{"compound": "K2TeBr2Cl4", "space_group": "P21/c", "system": "(100) surface", "method": "r²SCAN+rVV10", "surface energy γ [J/m²]": 0.19}
{"compound": "CaPd4Sb2(210) surface", "space_group": "P4_2/mnm, No. 136", "method": "r²SCAN", "surface energy γ [J/m²]": 0.95}
{"compound": "η-Ti3Zn3O(111) surface", "method": "r²SCAN", "surface energy γ [J/m²]": 1.81}
{"compound": "Al4SnSb2Te(102) surface", "space_group": "I-42m, No. 121", "method": "r²SCAN+rVV10", "surface energy γ [J/m²]": 0.74}